DFT results

When a neutral S antisite on the Te site (S$_\text{Te}$) (3-fold site) in triclinic ordered Bi$_2$S$_{1.5}$Te$_{1.5}$ (space group P$\bar{1}$) (supercell size: 30 atoms, reference: pure elements) is calculated with SevenNet-0+D3(BJ) (machine-learned potential), the E$_{form}$ is -0.26 eV.
We ran GGA-PBE on neutral Li in an interstitial position (Li$_\text{i}$) in cubic ordered Ge$_{0.125}$Si$_{0.875}$ (space group P$\bar{4}$3m) (32-atom cell, Si-rich growth conditions) (remark: doubtful: it includes the strain energy of another functional's geometry) and found that its E$_{form}$ is 0.37 eV.
We ran PBE+D3 on a neutral In vacancy in AgInSTe (space group R3m) (28-atom cell, from the pure elements) (remark: doubtful: it includes the strain energy of another functional's geometry) and found that its E$_{form}$ is 1.48 eV.
When the neutral Ga vacancy (V$_\text{Ga}$) (next to 4 P) in rhombohedral Ga$_2$In$_2$P$_3$As (space group R3m) (supercell size: 32 atoms, reference: pure elements) is calculated with PET-OMat-S (machine-learned potential), the E$_{form}$ is 3.69 eV.
We ran SevenNet-0 (machine-learned potential) on neutral C in an interstitial position (C$_\text{i}$) in tetragonal NiCoFe (space group I4mm) (supercell size: 27 atoms, reference: pure elements) (remark: doubtful: it relaxed to a cell whose proportions differ from the given one's by over 8%) and found that its E$_{form}$ is 0.36 eV.
When a neutral Sr antisite on the Ba site (Sr$_\text{Ba}$) in monoclinic ordered Ba$_{0.5}$Sr$_{0.5}$O (space group C2/m) (-3.6% biaxial strain in the (11$\bar{2}$0) plane (cubic {110}), 36-atom supercell, referenced to the pure elements) is calculated with GGA-PBEsol, the E$_{form}$ is -0.51 eV.
We ran DFT-LDA on the neutral Li vacancy (V$_\text{Li}$) in monoclinic MnLiKO$_2$ (space group C2/m) (supercell size: 30 atoms, reference: pure elements) and found that its E$_{form}$ is 1.34 eV.
When a neutral native C interstitial (C$_\text{i}$) in smithsonite (zinc(II) carbonate) (space group R$\bar{3}$c) (supercell size: 40 atoms, reference: pure elements) is calculated with r²SCAN, the E$_{form}$ is 4.91 eV.
When the neutral Zr vacancy (V$_\text{Zr}$) in tetragonal zirconium oxide (24-atom cell, O-rich growth conditions) is calculated with GGA-PBEsol, the E$_{form}$ is 6.08 eV.
When a neutral As antisite on the Al site (As$_\text{Al}$) (site 3 of 3) in trigonal ordered Ga$_{0.625}$Al$_{0.375}$As (space group P3m1) (supercell size: 48 atoms, reference: pure elements) is calculated with GGA-PBEsol (remark: doubtful: it includes the strain energy of another functional's geometry), the E$_{form}$ is 2.15 eV.
We ran GGA-PBEsol on the neutral Al vacancy (V$_\text{Al}$) (site 1 of 4) in monoclinic Al$_4$Ga$_3$InN$_8$ (space group Pm) (supercell size: 32 atoms, reference: pure elements) and found that its E$_{form}$ is 9.01 eV.
When the neutral Si vacancy (V$_\text{Si}$) in rhombohedral ordered Ge$_{1.5}$Si$_{1.5}$N$_4$ (space group R3) (supercell size: 28 atoms, reference: pure elements) is calculated with PET-OMat-S (machine-learned potential), the E$_{form}$ is 9.67 eV.
When a neutral Ag-on-In antisite in CuAu-ordered AgInSe2 (space group P-4m2) (32-atom cell, from the pure elements) is calculated with GGA-PBEsol, the E$_{form}$ is 1.71 eV.
We ran DFT-LDA on a neutral native Sb interstitial (Sb$_\text{i}$) in monoclinic BiSb$_3$SeTe$_5$ (space group Cm) (supercell size: 30 atoms, reference: pure elements) and found that its E$_{form}$ is 2.32 eV.
When a neutral native Ga interstitial (Ga_i) in AlGaIn4N6 (space group P3m1) (36-atom cell, from the pure elements) is calculated with PBE+D3(BJ) (remark: doubtful: it includes the strain energy of another functional's geometry), the E$_{form}$ is 3.56 eV.
When the neutral N vacancy (V$_\text{N}$) (next to 4 Sn) in cubic ordered Ge$_{0.5}$Sn$_{2.5}$N$_4$ (space group F$\bar{4}$3m) (supercell size: 28 atoms, reference: pure elements) is calculated with GGA-PBEsol, the E$_{form}$ is 1.51 eV.
When a neutral Ag vacancy in Li2AgSn (space group F-43m) (32-atom cell, from the pure elements) is calculated with GGA-PBE, the E$_{form}$ is 1.12 eV.
When a neutral Nb antisite on the Li site (Nb$_\text{Li}$) in ilmenite-type LN (supercell size: 40 atoms, reference: pure elements) is calculated with GGA-PBEsol, the E$_{form}$ is 2.56 eV.
When a neutral native Se interstitial (Se$_\text{i}$) in trigonal ZrSeTe (space group P3m1) (supercell size: 27 atoms, reference: pure elements) is calculated with DFT-LDA (remark: doubtful: it includes the strain energy of another functional's geometry), the E$_{form}$ is 1.78 eV.
When a neutral Se vacancy (site 5 of 7) in W3MoSe7Te (space group Cm) (24-atom cell, from the pure elements) is calculated with rVV10, the E$_{form}$ is 3.03 eV.
We ran GGA-PBE on a neutral native Fe interstitial (Fe$_\text{i}$) in orthorhombic FePCl (space group Pmn2$_1$) (supercell size: 24 atoms, reference: pure elements) and found that its E$_{form}$ is 0.41 eV.
We ran GGA-PBEsol on the neutral In vacancy (V$_\text{In}$) (site 6 of 6) in orthorhombic ordered InP$_{0.5}$As$_{0.5}$ (space group Pmm2) (supercell size: 24 atoms, reference: pure elements) and found that its E$_{form}$ is 3.46 eV.
When a neutral Si vacancy (site 3 of 4) in SiO2 (space group P1) (24-atom cell, Si-rich) is calculated with GGA-PBEsol, the E$_{form}$ is 14.40 eV.
When the neutral Sn vacancy (V$_\text{Sn}$) (site 3 of 3) in orthorhombic ordered Si$_{0.5}$Sn$_{0.5}$ (space group Imm2) (30-atom cell, Si-rich growth conditions) is calculated with GGA-PBE (remark: doubtful: it includes the strain energy of another functional's geometry), the E$_{form}$ is 1.69 eV.
When a neutral native B interstitial (B$_\text{i}$) in cubic lanthanum hexaboride (space group Pm$\bar{3}$m) (28-atom cell, B-rich growth conditions) is calculated with MACE-MPA-0 (machine-learned potential), the E$_{form}$ is 3.53 eV.
When the neutral Pb vacancy (V$_\text{Pb}$) in hexagonal PbSi$_2$C$_3$ (space group P6$_3$mc) (supercell size: 36 atoms, reference: pure elements) is calculated with AM05 (remark: doubtful: it includes the strain energy of another functional's geometry), the E$_{form}$ is -1.00 eV.
When a neutral Se vacancy in In2SeS (space group R3m) (28-atom cell, from the pure elements) is calculated with PET-OMat-S+D3(BJ) (machine-learned potential), the E$_{form}$ is 2.04 eV.
When a neutral Be vacancy (12-fold site) in Be12Ti (space group C2/m) (26-atom cell, Ti-rich) is calculated with GGA-PBEsol, the E$_{form}$ is 1.53 eV.
When the neutral Zn vacancy (V$_\text{Zn}$) (site 2 of 3) in trigonal ordered Mg$_{0.5}$Zn$_{0.5}$O (space group P3m1) (supercell size: 36 atoms, reference: pure elements) is calculated with DFT-LDA (remark: doubtful: it includes the strain energy of another functional's geometry), the E$_{form}$ is 6.40 eV.
We ran SCAN on a neutral Ge vacancy in A15 Nb3Ge (space group Pm-3n) (32-atom cell, Nb-rich) (remark: doubtful: it includes the strain energy of another functional's geometry) and found that its E$_{form}$ is 3.15 eV.
When a neutral Zn antisite on the Sb site (Zn$_\text{Sb}$) (site 2 of 3) in tetragonal ZnNiLa$_2$Sb$_4$ (space group P$\bar{4}$m2) (supercell size: 32 atoms, reference: pure elements) is calculated with r²SCAN (remark: doubtful: it includes the strain energy of another functional's geometry), the E$_{form}$ is 0.96 eV.
We ran GGA-PBE on the neutral Zn vacancy (V$_\text{Zn}$) in orthorhombic ZnMg$_2$O$_3$ (space group Immm) (supercell size: 30 atoms, reference: pure elements) and found that its E$_{form}$ is 4.54 eV.